Computed values

With HSE06 ΔSCF on r2SCAN+rVV10 geometries, we obtain for a surface Zr atom (bonded to 6 O, and to Br of the adsorbate; 1.5 Å below the adsorbate-free surface's top heavy atom; one of 2 alike) beside the adsorbed product of the step O-H* + ZrBr4 → O-ZrBr3* + HBr on hydroxylated monoclinic ZrO2(-111) surface (4.5 bridging OH/nm²) (surface coverage 0.75 nm⁻²) (remark: its lab check passed, but had no case like this; its calibration, in a metal, may not carry over; the product may have lower forms; less sure for a transition metal in a compound) a core-level Zr 3d5/2 binding energy (from the vacuum level of the adsorbate-free surface, calibrated to one measured line) of 185.93 eV.